Computed values

* Si-for-Al substitution at the Σ7 [-111] (321) symmetrical tilt GB of NiAl (CsCl prototype), solute coverage 1.09 atoms/nm²: r²SCAN (remark: not checked against measurements) segregation energy at the most favorable site relative to the corresponding bulk NiAl site, negative if segregating -0.53 eV